Calculated properties

Pb5S3Se2 (C2/m), (110) surface, 8.0 Å film | hybrid DFT (HSE06) | ⟨d$_{NN}$⟩ 2.738 angstrom | extent of the slab's atomic coordinates along the surface normal 6.907 angstrom | shortest nearest-neighbor distance 2.650 angstrom
Ir2ZnAl, (110) film, about 13 Å thick, with Cu for the outermost Ir | DFT-PBEsol | ⟨d$_{NN}$⟩ 2.538 angstrom | thickness between the outermost atoms 10.76 angstrom | substituent–host NN distance in the slab 2.480 angstrom
monoclinic Mo$_2$WNb$_3$(0 1 0) surface (Cm), 6.4 Å film | DFT (r2SCAN) | ⟨d$_{NN}$⟩ 2.605 angstrom | extent of the slab's atomic coordinates along the surface normal 4.899 angstrom | shortest nearest-neighbor distance 2.484 angstrom
monoclinic ordered PtS$_{1.5}$Se$_{0.5}$ (C2/m), nanosheet, 2 layers | HSE06+D3 | ⟨d$_{NN}$⟩ 2.388 angstrom | thickness between the outermost atoms 8.587 angstrom | avg. interlayer spacing 5.727 angstrom